First-principles data

La2Zr2O7 (space group Fd-3m) (+2.4% biaxial strain in the (111) plane) was studied in r2SCAN (remark: doubtful), where its direction-averaged hole mass m_h (harmonic mean) equals 0.867 m_0.

orthorhombic Sc4Bi3S (space group Cmmm) was studied in HISS, where its theoretical energy gap equals 0.00 eV.

monoclinic Fe2Ir4Au3 (space group C2/m) was studied in PBEsol, where its average DOS within approximately ±0.2 eV of the Fermi level equals 1.111 states/eV per atom, its spin polarisation of the electronic states near the Fermi level equals 15.68 % and its largest atomic spin magnetic moment equals 2.878 μ_B.

Within r2SCAN, monoclinic Sr2ScInTe4 (space group P2/m) is found to have a formation enthalpy of -1.42 eV/atom.

orthorhombic Zr4Ti2NbBi (space group Amm2) was studied in PBEsol, where its formation enthalpy equals -0.05 eV/atom.

Within HSE06+D3(BJ), monoclinic C4H4N8O2 (space group P21/c) (under an applied pressure of 1.5 GPa) (remark: without LO-TO splitting) is found to have a maximum zone-center phonon frequency (no LO-TO splitting) of 3424 cm-1.

Sc3CoGa3Ge2 (space group P-62m) was studied in r2SCAN, where its formation enthalpy equals -0.72 eV/atom.

Within r2SCAN, tetragonal Mg3NbAu4 (space group P4/mmm) (-1% equibiaxial strain in (001)) is found to have a cell volume per atom of 17.3 Å^3/atom.